First-principles data

Ta3Mo2Mn in Cmmm, orthorhombic by r²SCAN -> Bader partial charge averaged over Ta sites 0.62 e, Bader partial charge averaged over Mo sites -0.62 e, Bader partial charge averaged over Mn sites -0.64 e
Li6ReO6 in P-1, triclinic by r²SCAN -> Bader partial charge averaged over Li sites 0.89 e, Bader partial charge averaged over Re sites 2.82 e, Bader partial charge averaged over O sites -1.36 e
Y3Al3Cr2O12 in Ia-3d, cubic by r²SCAN+U -> Bader partial charge averaged over Y sites 2.27 e, Bader partial charge averaged over Al sites 2.55 e, Bader partial charge averaged over Cr sites 1.90 e, Bader partial charge averaged over O sites -1.52 e
La3MgAlTe7 in P63 by r²SCAN+rVV10 -> Bader partial charge averaged over La sites 1.75 e, Bader partial charge averaged over Mg sites 1.64 e, Bader partial charge averaged over Al sites 2.01 e, Bader partial charge averaged over Te sites -1.27 e